{"formula": "low-cristobalite SiO2(101) (single-silanol coverage: 4.9 nm⁻²)", "case": "band of the O-H stretch of weakly hydrogen-bonded OH bonded to Si (one mode per cell) at the reacting site after the step Y-O-H* + HfCl4 → Y-O-HfCl3* + HCl (earlier: YCp3 binds at O-H and loses Cp as CpH, then H2O replaces the grafted group's Cp with OH, releasing CpH (twice)), 1.6 nm² supercell", "xc": "rev-vdW-DF2", "remark": "not checked against measurements; one OH had gained or lost an atom beforehand, which the equation doesn't show; the product may have lower forms", "infrared intensity (per cell, field normal to the surface) [km/mol]": 130}
{"formula": "otherwise H-covered Si(001)-2×1", "case": "band of the rock of AsH2 bonded to Ge (one mode per cell) at the reacting site after the step AsH3(g) → AsH2* + H* (at the two atoms of one dimer (bare Ge and bare Ge)), 2.4 nm² cell", "xc": "DFT-PBEsol", "remark": "not checked against measurements; the product may have lower forms", "infrared intensity (per cell, field normal to the surface) [km/mol]": 0.9}